Calculated properties

Compound; Case; Theory; Remark; Dipolar hyperfine constant T for ⁴⁷Ti (A∥ = a_iso + 2T) [MHz]
m-ZrO₂; (La_Zr + Ti_Zr) complex, charge -2, spin 1/2, about C1 symmetry, nucleus: Ti with 7 O at 1.92 to 2.66 Å, part of the defect and with the most spin; r2SCAN on HSE06 geometries; "transition-metal guests' couplings missed their lab check; the orbital term is left out, and may be large; in a test radical the isotropic part was over 25% off the all-electron value"; -13.9